First-principles data

FeB-type TiSi(001) surface in Pnma, 10.0 Å slab by DFT (LDA) → surface energy 2.87 J/m2
AlGa₂Sb₃(100) surface in I4̄m2, 6.6 Å slab by PET-OMAD-S+D3(BJ) (machine-learned potential) → surface energy 0.81 J/m2
Ni(001) surface, 3.5 Å slab by PW91 (remark: doubtful: it includes the strain energy of another functional's geometry) → surface energy 2.17 J/m2; vs measured: Ni (Fm-3m): mean surface energy = 1.81 J/m² (at the melting point)
SnTiS₄(110) surface in Imma, 10.2 Å slab by DFT (r2SCAN) (remark: doubtful: it includes the strain energy of another functional's geometry) → surface energy 0.34 J/m2
TiAs(112̄0) surface in P6₃/mmc, 5.5 Å slab by PW91 (remark: doubtful: it includes the strain energy of another functional's geometry) → surface energy 1.41 J/m2
MoWC(112̄0) surface in P3m1, 7.6 Å slab by vdW-DF (remark: doubtful: it includes the strain energy of another functional's geometry) → surface energy 3.01 J/m2
ordered In₀.₆Al₀.₄P(100) surface in I4̄m2, 8.1 Å slab by DFT-PBEsol → surface energy 0.78 J/m2
Pt₂Si₃(0001) surface in P6₃/mmc, 12.1 Å slab by DFT-PBE → surface energy 1.09 J/m2
Nb2Cr2CN in P4mm, (110) surface, 8.6 Å film by SevenNet-0 (machine-learned potential) → surface energy 1.96 J/m2
beta-Si₃N₄(0001) surface in P6₃/m, 5.9 Å slab by MS2 (remark: doubtful: it includes the strain energy of another functional's geometry) → surface energy 2.85 J/m2; vs measured: Si3N4 (phase not stated): mean surface energy = 1.8 J/m² (powder, clean, not oxidised)
Ta₃Hf₂C₅(010) surface in Immm, 9.0 Å slab by DFT-PBEsol → surface energy 1.76 J/m2
Ti2GeSi3 in C2, (100) surface, 8.5 Å film by DFT-PBEsol (remark: doubtful: it includes the strain energy of another functional's geometry) → surface energy 1.91 J/m2